Simulation summary

Calculations on a neutral As vacancy in a sheet of SrGe2As2 (35-atom cell) with HSEsol (remark: doubtful) yield an ionization energy of 4.7 eV. Calculations on a (11-20)-oriented surface of Sc<sub>2</sub>Te<sub>3</sub> (scandium sesquitelluride) in R-3, No. 148 (film thickness 7.0 Å) with r2SCAN meta-GGA yield an ionization energy of 5.8 eV. With r2SCAN meta-GGA, we obtain for LuYS<sub>3</sub>(110) surface in Cmcm, No. 63 (film thickness 7.1 Å) an ionization energy of 5.7 eV. Calculations on GaAgMg<sub>2</sub>S<sub>4</sub>(100) surface in I-42m, No. 121 (film thickness 8.5 Å) with HSE06 hybrid DFT yield an ionization energy of 6.9 eV. With HSE06 hybrid DFT, we obtain for Mg<sub>2</sub>BaP<sub>2</sub>O<sub>8</sub>(10-11) surface in P-3, No. 147 (film thickness 12.0 Å) an ionization energy of 7.4 eV. With HSE06 hybrid DFT, we obtain for Cd<sub>2</sub>SPo(110) surface in I-42d, No. 122 (film thickness 4.4 Å) an ionization energy of 5.9 eV. Calculations on Cu<sub>2</sub>Ba<sub>2</sub>O<sub>3</sub>(100) surface in C2/m, No. 12 (film thickness 12.9 Å) with r²SCAN+D4 yield an ionization energy of 3.5 eV. Calculations on ordered Mg<sub>0.8</sub>Zn<sub>0.2</sub>Se(11-20) surface in R3m, No. 160 (film thickness 6.2 Å) with HSE06 hybrid DFT yield an ionization energy of 6.5 eV. With r²SCAN+D3(BJ)-ATM, we obtain for V<sub>2</sub>Al<sub>2</sub>O<sub>7</sub>(001) surface in C2/c, No. 15 (film thickness 9.7 Å) an ionization energy of 5.5 eV. Calculations on AgYS<sub>2</sub>(100) surface in P2/m, No. 10 (film thickness 13.0 Å) with DFT (PBEsol) yield an ionization energy of 5.1 eV. Calculations on ScLiK<sub>2</sub>Cl<sub>6</sub>(100) surface in I4/m, No. 87 (film thickness 6.9 Å) with DFT (PBEsol) yield an ionization energy of 6.4 eV. Calculations on AuPb<sub>2</sub>I<sub>7</sub>(100) surface in P-1, No. 2 (film thickness 12.9 Å) with r2SCAN meta-GGA yield an ionization energy of 6.2 eV. Calculations on Ra<sub>2</sub>AsI(11-20) surface in R-3m, No. 166 (film thickness 9.8 Å) with HISS yield an ionization energy of 3.4 eV. With HSE06 hybrid DFT, we obtain for SrH<sub>4</sub>N<sub>2</sub>(110) surface in I4<sub>1</sub>/amd, No. 141 (film thickness 5.8 Å) an ionization energy of 5.0 eV. With optB88-vdW, we obtain for Au<sub>2</sub>Sr<sub>2</sub>PAs(11-20) surface in P-6m2, No. 187 (film thickness 8.8 Å) an ionization energy of 3.9 eV. Calculations on the (11-20) surface of MgCd3STe3 in P3m1 (8.9 Å film) with DFT-LDA yield an ionization energy of 5.7 eV. Calculations on SnGeSi<sub>4</sub>(100) surface in I-4m2, No. 119 (H-passivated thin film, t = 8.0 Å) with optB86b-vdW yield an ionization energy of 4.6 eV. Calculations on an atomically thin sheet of Re2SSeTe2 in P-1, no. 2 (3 ML) with r²SCAN+D3(BJ) yield an ionization energy of 5.0 eV. Calculations on MnCaOS(100) surface in Cmc2<sub>1</sub>, No. 36 (film thickness 7.5 Å) with r²SCAN+rVV10 (remark: not the ground state; doubtful: the cells may differ in a second way, such as a distortion that only some of them made, so their differences needn't come from the stated change) yield an ionization energy of 3.9 eV. With HSE06+D3, we obtain for an isolated sheet of ZrP<sub>2</sub>O<sub>6</sub>F<sub>2</sub> in P-3m1, No. 164 (1 monolayer) an ionization energy of 9.2 eV. Calculations on a thin (001)-oriented layer of GeO<sub>2</sub> (germanium oxide) (~10 Å thick) with HISS yield an ionization energy of 10.4 eV. With vdW-DF3-opt2, we obtain for ordered GaP<sub>0.8</sub>As<sub>0.2</sub>(100) surface in I-4m2, No. 119 (film thickness 7.8 Å) an ionization energy of 5.4 eV. With DFT (PBEsol), we obtain for ordered Sn<sub>0.5</sub>Si<sub>0.5</sub>O<sub>2</sub>(010) surface in Cmmm, No. 65 (film thickness 12.9 Å) an ionization energy of 7.3 eV. With HSEsol, we obtain for an isolated sheet of PdPt<sub>3</sub>Se<sub>8</sub> an ionization energy of 6.0 eV. With r²SCAN+D3(BJ)-ATM, we obtain for BeLiN(001) surface in P2<sub>1</sub>/c, No. 14 (film thickness 7.1 Å) an ionization energy of 5.0 eV. Calculations on an isolated sheet of ordered InSe<sub>0.5</sub>S<sub>0.5</sub> with r2SCAN meta-GGA yield an ionization energy of 6.4 eV. With HSE06 hybrid DFT, we obtain for a (100)-oriented surface of LaSe<sub>2</sub> (lanthanum diselenide) in Immm, No. 71 (film thickness 8.6 Å) an ionization energy of 5.2 eV. With mTASK, we obtain for HfCa<sub>2</sub>O<sub>4</sub>(100) surface in Pbam, No. 55 (film thickness 11.4 Å) an ionization energy of 5.4 eV. Calculations on a sheet of InSbSeTe2 in R-3m (1 layer) with HSEsol (remark: doubtful) yield an ionization energy of 5.7 eV. With r²SCAN+D3(BJ), we obtain for a sheet of PbMn2Br6 in C2/m (2 layers) an ionization energy of 6.6 eV. Calculations on ordered Sn<sub>0.25</sub>Si<sub>0.25</sub>Ge<sub>0.5</sub>(010) surface in Pmc2<sub>1</sub>, No. 26 (H-passivated thin film, t = 21.3 Å) with optB86b-vdW yield an ionization energy of 4.2 eV. With r²SCAN+D3(BJ)-ATM, we obtain for B<sub>2</sub>NP(100) surface in Pmn2<sub>1</sub>, No. 31 (film thickness 12.9 Å) an ionization energy of 5.2 eV.